Simulation summary

rev-vdW-DF2//r2SCAN+rVV10 gives the etch step (*CH2)2(*O)SiF + HF(g) + HF(g) → (*CH2)(*O)SiF2 + *CH3 + HF(g) (HF breaking the Si-C back bond, with a second HF as the proton's relay; CH2 in place of two of the site's O neighbours) on OH-terminated α-cristobalite SiO2(101) (4.9 single silanols/nm²) (1.63 nm² surface cell) (remark: not checked against measurements) a co-adsorption energy of both molecules before reaction (negative if bound) of -1.15 eV, a reaction energy (from the separated reactants to the separated products) of -0.81 eV, a reaction energy (from the separated reactants to the adsorbed products, before desorption) of -1.16 eV and a desorption energy of the gaseous product of 0.35 eV.